DFT results

We ran DFT-HSE06 on Sn migration by the vacancy mechanism in wurtzite AlN (P63mc) (path: the lowest for long-range travel within one plane, on Al's site, paired with a vacancy of Al, charge -2) (remark: not checked against measurements) and found that its migration barrier is 2.71 eV. We ran DFT-PBEsol on an isolated surface vacancy on fcc-Rh(331) (larger simulation cell, 180 sites, ideal bulk termination) (remark: the same calculation in r2SCAN missed its lab check on pure metals' adatoms) and found that its migration barrier (along [-110]) is 1.21 eV and its migration barrier (across [-110]) is 2.16 eV. We ran DD-PBE0 on diffusion of the O self-interstitial in bulk monoclinic ZrO2 (Q = -2) (remark: not checked against measurements; no finite-size charge correction) and found that its migration barrier is 0.21 eV. When interstitial Ta (Taᵢ) diffusion in diamond cubic Si (Fd3̄m, #227) (path: the lowest for long-range travel, charge 0) is calculated with DFT-HSE06 (remark: a change of spin could lower the barrier), the migration barrier is 2.58 eV. When the Ru adatom on the Al/Ru-terminated (110) surface of CsCl-type RuAl (ideal, unreconstructed surface) is calculated with RPBE (remark: the same calculation in r2SCAN missed its lab check on pure metals' adatoms; its lowest form is Ru on Al's site plus Al adatom; uses lower magnetic states in which it wasn't relaxed), the migration barrier (along [001]) is 0.90 eV, the activation energy of diffusion, formation plus migration (along [001], stoichiometric crystal at 300 °C) is 2.17 eV, the migration barrier counted from the lowest metastable state on its path (along [001]) is 0.80 eV, the migration barrier (across [001]) is 0.90 eV, the activation energy of diffusion, formation plus migration (across [001], stoichiometric crystal at 300 °C) is 2.17 eV and the migration barrier counted from the lowest metastable state on its path (across [001]) is 0.80 eV. We ran DFT-PBEsol on Zr on Si's site paired with one Si vacancy in ZrSi2 (Cmcm) (remark: the same calculation in r2SCAN missed its lab check on diffusion in compounds) and found that its migration barrier (along c) is 2.08 eV and its activation energy of diffusion, formation plus migration (along c, stoichiometric crystal at 300 °C) is 6.31 eV. When Mo migration by the interstitial mechanism in NbN (P-6m2) is calculated with PBEsol on r2SCAN geometries (remark: not checked against measurements), the migration barrier (along [001]) is 1.69 eV, the migration barrier (in all three dimensions) is 1.90 eV and the solution energy at the highest saddle (against bulk Mo) is 13.48 eV. We ran DFT-PBEsol on the Si vacancy on Si-terminated CsCl-type RuSi(210) (ideal cut, lowest-energy termination) (remark: the same calculation in r2SCAN missed its lab check on pure metals' adatoms; this ideal face wouldn't be stable in equilibrium) and found that its migration barrier (along [001]) is 1.08 eV, its activation energy of diffusion, formation plus migration (along [001], stoichiometric crystal at 300 °C) is 1.42 eV, its migration barrier (across [001]) is 2.33 eV and its activation energy of diffusion, formation plus migration (across [001], stoichiometric crystal at 300 °C) is 2.67 eV.